Simulation summary

When Mg3CdTe4 in P-43m is calculated with r2SCAN+rVV10, the theoretical EP at the smallest direct gap is 10.29 eV.